crystal & symmetry & case & theory & result \\
\hline
TiAl$_2$Ga$_2$O$_8$ & C2/m, monoclinic & - & r²SCAN & shear modulus 93 GPa; Young's modulus 237 GPa \\
GaHf$_2$(112) & I4/mcm, tetragonal & - & r²SCAN & work function 3.65 eV \\
ZnTi$_4$Ge$_7$ & I$\bar{4}$m2, tetragonal & - & LDA & bulk modulus 130 GPa \\
zircon-type ScPO$_4$ & I4$_1$/amd, tetragonal & - & r²SCAN & depth of the self-trapped hole's level 1.37 eV; hole self-trapping energy 0.398 eV \\
KP & P2$_1$2$_1$2$_1$, orthorhombic & - & the study of doping limits (r2SCAN+rVV10, against HSE06's band edges) & n-type doping limit below the conduction-band bottom 0.281 eV; p-type doping limit above the valence-band top -0.63 eV \\
BeCoTa$_4$ & I422, tetragonal & - & r²SCAN & formation energy -0.15 eV/atom \\
LaPdIn2 & Cmcm & (010) surface & the study of adsorption in HSE06+D4 (starting from r2SCAN's structures) & adsorption energy of H by HSE06+D4 -0.36 eV; adsorption energy of S by HSE06+D4 -2.38 eV; adsorption energy of H less that of S by HSE06+D4 2.02 eV \\
Zr$_8$ScY$_7$N$_{16}$ & P$\bar{1}$, triclinic & - & r²SCAN & volume 13.0 Å³/atom \\
V$_7$Ga$_8$LuO$_{24}$ & P$\bar{3}$m1, trigonal & - & r2SCAN+U & shear modulus 84 GPa; Young's modulus 222 GPa \\
Nb$_3$Te(210) & Pm$\bar{3}$n, cubic & - & r²SCAN & work function 3.94 eV \\
AuPd & R$\bar{3}$m, rhombohedral & - & r²SCAN & calculated band gap 0.00 eV \\
pyrochlore Zr$_2$Nd$_2$O$_7$ & - & - & r²SCAN & electronic permittivity by r2SCAN 4.44 \\